DFT results

formula & symmetry & system & method & total magnetic moment per atom [Bohr magnetons per atom] \\
\hline
(001)-oriented tetragonal Ir$_2$NiO$_6$ surface & P4$_2$/mnm & t$_{film}$ = 9.2 Å & LDA & 0.08 \\